DFT results

formula; system; functional; remark; result
dimer-reconstructed Si(100)-(2×1) surface with each dimer atom capped by one Cl; "etch step (*Si)2(*SiCl)GeCl → the surface without it + GeCl2(g) (GeCl2 leaving, with its neighbour's Cl; Ge in place of the reacting Si atom), 1.18 nm² cell"; r2SCAN+rVV10; the saddle covers only part of the step; zero-point correction to the activation barrier -0.06 eV
SiO2(101) surface (α-cristobalite) bearing 4.9 OH/nm² as single silanols; "reaction O-AlMe(OiPr)* + NH3 → O-Al(NH2)(OiPr)* + CH4 (co-reactant's ligand exchange; following O-H* + AlMe2(OiPr) → O-AlMe(OiPr)* + CH4; the grafted Al is bonded to one O and one OH of the surface), 1.63 nm² cell"; r2SCAN+rVV10; -; "zero-point correction to the activation barrier (from the adsorbed state) -0.17 eV; zero-point correction to the transition-state energy (relative to the separated reactants) -0.05 eV; zero-point correction to the adsorption energy before reaction 0.12 eV; zero-point correction to the reaction energy (from the separated reactants to the separated products) 0.03 eV"
otherwise H-covered Ge(001)-2×1 at ε∥ = −1.5%; reaction Cl* + H* → HCl(g) (recombinative desorption) at the two atoms of one dimer (Ge-Cl and Ge-H), 2.48 nm² cell; r2SCAN+rVV10; -; "zero-point correction to the activation barrier -0.05 eV; zero-point correction to the reaction energy (to the separated products) -0.06 eV"
InF3(01-12) surface; ligand transfer F* + SiHCl(CH3)2 → Cl* + SiHF(CH3)2, which hands Cl to a top In atom (originally bonded to 6 F), 1.17 nm² cell; r2SCAN+rVV10; -; "zero-point correction to the activation barrier (from the adsorbed state) -0.02 eV; zero-point correction to the transition-state energy (relative to the separated reactants) 0.02 eV; zero-point correction to the adsorption energy before reaction 0.04 eV; zero-point correction to the reaction energy (from the separated reactants to the separated products) 0.00 eV"
H-terminated Si(110) except at the reaction site; "reaction SiH2Cl2(g) → SiHCl2* + H* (dissociative adsorption; SiHCl2 goes to the Ge atom and H to the Si atom) at two bonded surface atoms (bare Si and bare Ge), 1.25 nm² cell"; r2SCAN+rVV10; -; "zero-point correction to the activation barrier (from the adsorbed state) -0.01 eV; zero-point correction to the transition-state energy (relative to the separated reactants) 0.00 eV; zero-point correction to the adsorption energy before reaction 0.00 eV; zero-point correction to the reaction energy (from the separated reactants to the product) 0.04 eV"
NH2/NH-terminated β-Si3N4(0001) (6.0 NH2/nm², 6.0 NH/nm²); etch step (*N)2(*NH)SiH + H2O(g) → (*N)2SiH(OH)···*NH2 (H2O adding across the Si-N back bond (to *NH)), 1.50 nm² cell; r2SCAN+rVV10; -; "zero-point correction to the activation barrier (from the adsorbed state) -0.07 eV; zero-point correction to the transition-state energy (relative to the separated reactants) 0.01 eV; zero-point correction to the adsorption energy before reaction 0.08 eV; zero-point correction to the reaction energy (from the separated reactants to the product) 0.16 eV"